First-principles data

Task: estimate the LAK + Boltzmann transport result for hcp Ru(10-10) with an ordered adlayer of one O atom per primitive surface cell (cut with its top layer 0.78 Å above the next, primitive surface cell) (remark: the same calculation in r2SCAN missed its lab check; the layer's order was imposed; the layer has no moiré or disorder to scatter from).
Answer: diffusivity of surface scattering, 1 - p (0 if perfectly specular) 0.464, ⟨Δρ·d⟩ per surface, average over current directions, thick film 3.14 μΩ cm nm, resistivity size-effect coefficient per surface, Δρ × t, thick-film limit, transport along [1-210] 3.55 μΩ cm nm and resistivity size-effect coefficient per surface, Δρ × t, thick-film limit, transport along [0001] 2.71 μΩ cm nm

Task: estimate the r²SCAN + Boltzmann transport result for Si-terminated MnP-type RhSi(100) with a flat, clean surface (cut with its top layer 0.73 Å above the next (Si) layer, primitive surface cell) (remark: this method missed its lab check on pure metals).
Answer: diffusivity of surface scattering, 1 - p (0 if perfectly specular) 0.673, ⟨Δρ·d⟩ per surface, average over current directions, thick film 16.33 μΩ cm nm, resistivity size-effect coefficient per surface, Δρ × t, thick-film limit, transport along [010] 7.05 μΩ cm nm, resistivity size-effect coefficient per surface, Δρ × t, thick-film limit, transport along [001] 25.55 μΩ cm nm, fraction of drift momentum lost in electron scattering, 1 - p, before relaxation (0 if specular) 0.736 and dρ/d(1/t) per surface in the thick-film limit for specularity parameter p = 0 24.26 μΩ cm nm

Task: estimate the PBEsol + Boltzmann transport result for Pnma Rh2Si(010) with one adsorbed C atom per cell (A = 80 Å² per surface cell) (remark: the same calculation in r2SCAN missed its lab check on pure metals; a wider cell would probably scatter more).
Answer: diffusivity of surface scattering, 1 - p (0 if perfectly specular) 0.607, ⟨Δρ·d⟩ per surface, average over current directions, thick film 13.80 μΩ cm nm, resistivity size-effect coefficient per surface, Δρ × t, thick-film limit, transport along [100] 18.43 μΩ cm nm, resistivity size-effect coefficient per surface, Δρ × t, thick-film limit, transport along [001] 9.17 μΩ cm nm, σ_diff per defect 13.9 Å² and excess ρ·t over the clean surface for a normalized defect density of 1 nm⁻² 3.16 μΩ cm nm

Q: What does LAK + Boltzmann transport give for Y-terminated D019 Al3Y(10-10) with a flat, clean surface (surface termination: first layer 0.24 Å above second layer ((Al)), primitive in-plane cell) (remark: the same calculation in r2SCAN missed its lab check on pure metals)?
A: The diffusivity of surface scattering, 1 - p (0 if perfectly specular) is 0.177, the ⟨Δρ·d⟩ per surface, average over current directions, thick film is 4.96 μΩ cm nm, the resistivity size-effect coefficient per surface, Δρ × t, thick-film limit, transport along [0001] is 1.72 μΩ cm nm, the resistivity size-effect coefficient per surface, Δρ × t, thick-film limit, transport along [1-210] is 8.21 μΩ cm nm, the fraction of drift momentum lost in electron scattering, 1 - p, before relaxation (0 if specular) is 0.192 and the dρ/d(1/t) per surface in the thick-film limit for specularity parameter p = 0 is 28.05 μΩ cm nm.